Task: estimate the MGGAC result for trigonal ordered In0.5Al0.5P0.5As0.5 (space group No. 156) (uniaxially strained by -1.5% along [1-100]).
Answer: directional harmonic mean hole mass ⟨1/m_h*⟩⁻¹ 0.329 m_e

Q: What does r²SCAN give for Sr3MgFe2O9 (space group P-3m1)?
A: The magnetic moment is 0.00 Bohr magnetons per atom.

Task: estimate the HSE06+BSE result for monoclinic Sr2GeO2S2 (space group No. 12).
Answer: binding energy E_b of the lowest-energy direct exciton 0.661 eV, first bright exciton energy E_X 3.081 eV and refractive index at λ = 589 nm from the Bethe–Salpeter equation 2.497

Q: What does PBEsol give for monoclinic fergusonite LuNbO4 (uniaxially strained by +2% along [010]) (remark: doubtful)?
A: The electron effective mass m* is 1.54 m_e.

Q: What does rSCAN give for RbPbP (space group P63mc) (on the lattice of RbPbAs)?
A: The computed energy gap is 0.63 eV.

Task: estimate the SevenNet-l3i5 (machine-learned potential) result for orthorhombic Nb2SbO7F (space group No. 65) (under biaxial strain of -3% in the (001) plane).
Answer: strain energy per atom 41.87 meV per atom and ⟨σ_∥⟩ (tension positive) -19.60 GPa

Task: estimate the revTPSS result for LaLuCu2Ni2 (space group P-3m1) (remark: doubtful: it includes the strain energy of another functional's geometry).
Answer: heat of formation -0.26 eV per atom

Q: What does vdW-DF-cx+U give for CuMoO4-III (under biaxial strain of +2% in the (001) plane)?
A: The magnetic moment is 0.17 Bohr magnetons per atom.

Q: What does r²SCAN give for cubic MgPd2Ga (space group No. 225)?
A: The average DOS within approximately ±0.2 eV of the Fermi level is 0.372 states/eV per atom, the average electron speed at the Fermi level is 9.216 10⁵ m/s, the isotropic shear modulus μ (Hill approximation) is 32.35 GPa, the Hill Young's modulus E_H is 89.86 GPa, the single-crystal elastic constant C11 is 147.0 GPa and the single-crystal elastic constant C12 is 128.3 GPa.

Q: What does HSE06 give for orthorhombic UPt2 (space group No. 63)?
A: The computed energy gap is 0.00 eV.
When UPt2 (phase not stated) is measured, the band gap is 0 eV (a metal, no gap).

Q: What does LAK give for trigonal In2AlP2As (space group No. 156) (under biaxial strain of -1.6% in the (0001) plane) (remark: doubtful)?
A: The electron effective mass m* is 0.14 m_e.

Q: What does r²SCAN give for tetragonal Cu5Zn4Sn (space group No. 123)?
A: The heat of formation is 0.00 eV per atom.

Q: What does r²SCAN give for cubic MoMnFeGa (space group No. 216)?
A: The B_0 is 253 GPa.

Task: estimate the rev-vdW-DF2 result for monoclinic Mo2ReSSe5 (space group No. 8) (external pressure of 2 GPa).
Answer: V/N 19.0 A^3/atom

Task: estimate the PBEsol result for IrAuCu4 (space group Pmmm).
Answer: D_calc 13.87 g/cc, average nearest-neighbour interatomic distance 2.589 Å, cell parameter a 2.669 Å, length of lattice vector c 8.023 Å and mean Ir-site bond distance (CN = 12) 2.606 Å

Task: estimate the r²SCAN result for Cu2ZnCdGa2S6 (space group P1) (+2.4% biaxial strain in the (001) plane).
Answer: directional harmonic mean hole mass ⟨1/m_h*⟩⁻¹ 0.494 m_e and ⟨σ_∥⟩ (tension positive) 3.475 GPa

Task: estimate the PBEsol result for IrNi4Ag (space group P3m1).
Answer: B_0 217 GPa

Task: estimate the MACE-MPA-0 (machine-learned potential) result for rhombohedral HfZr2Co9 (space group No. 166) (remark: without LO-TO splitting).
Answer: highest phonon wavenumber at q = 0 (without LO–TO splitting) 301 1/cm

Q: What does PBEsol give for inverse spinel Mg2TiO4 (space group No. 74) (under biaxial strain of +1.5% in the (001) plane)?
A: The strain energy per atom is 2.868 meV per atom and the ⟨σ_∥⟩ (tension positive) is 2.985 GPa.

Q: What does rev-vdW-DF2 give for orthorhombic W4VB6 (space group No. 65) (at the lattice parameters of Ta4VB6)?
A: The average DOS within approximately ±0.4 eV of the Fermi level is 0.450 states/eV per atom.

Task: estimate the optB86b-vdW result for monoclinic C18H10Cl2As2O4 (space group No. 14) (remark: doubtful: it includes the strain energy of another functional's geometry).
Answer: heat of formation -0.12 eV per atom

Q: What does MACE-MPA-0 (machine-learned potential) give for cubic ordered FeNi2In0.75Ga0.25 (space group No. 221) (remark: without LO-TO splitting)?
A: The highest phonon wavenumber at q = 0 (without LO–TO splitting) is 234 1/cm.

Q: What does PET-OMAD-S (machine-learned potential) give for tetragonal BaRu2AsP (space group No. 107)?
A: The V/N is 20.0 A^3/atom.

Q: What does SG4 give for tetragonal ordered Si0.5Sn0.5 (space group No. 91) (applied [100]–[001] shear of +1.8%)?
A: The strain energy per atom is 0.959 meV per atom and the shearing stress (τ) is 0.632 GPa.